Simulation summary

rutile-type silicon(IV) oxide, [001], [100] shear strain component = +2.4%
functional: non-SCC DFTB (tight binding)
strain energy: 3.787 meV/atom
τ: 6.753 GPa